Simulation summary

Crystal & Space group & Case & Theory & Remark & Result \\
\hline
trigonal W$_2$V$_2$S$_7$Se & P3m1 & neutral vanadium monovacancy (next to 6 S), calculated in a cell of 36 atoms & HISS & doubtful & net spin moment of the cell 3.449 μB \\
hexagonal Ba$_2$Mg$_2$Sb$_2$O & P6$_3$/mmc & neutral Ba monovacancy (6-fold site), calculated in a cell of 42 atoms & vdW-DF2 & doubtful: the moment doesn't fit the electron count, so bands are partly filled on this k-mesh & net spin moment of the cell 0.862 μB; largest spin moment on one atom 0.097 μB \\
NaAg2InCl6 & R3 & Cd substituting for In, 1 in 4 & DFT-PBEsol & doubtful & net spin moment of the cell 0.185 μB; largest spin moment on one atom 0.023 μB \\
rhombohedral LaAlO3 & R-3c & Pd substituting for Al, 1 in 8 & DFT-PBEsol & - & net spin moment of the cell 0.999 μB; largest spin moment on one atom 0.565 μB \\
rhombohedral calcium tin oxide & R-3 & P on the O site, 1-in-24 replacement & r2SCAN+D3(BJ) & - & net spin moment of the cell 1 μB; largest spin moment on one atom 0.492 μB \\
trirutile nickel tantalate & - & Ag on the Ni site, 1-in-4 replacement & DFT (LDA) & doubtful: the moment doesn't fit the electron count, so bands are partly filled on this k-mesh & net spin moment of the cell 5.667 μB; largest spin moment on one atom 1.568 μB \\
orthorhombic BaIn$_2$S$_2$Se$_2$ & Cccm & As on the S site, 1-in-8 replacement & DFT (r2SCAN) & - & net spin moment of the cell 1 μB; largest spin moment on one atom 0.479 μB \\
rhombohedral Ca$_4$IrO$_6$ & R-3c & P on the O site, P doping level: 8.33% & SOGGA & doubtful: the moment doesn't fit the electron count, so bands are partly filled on this k-mesh & net spin moment of the cell 0.638 μB; largest spin moment on one atom 0.163 μB \\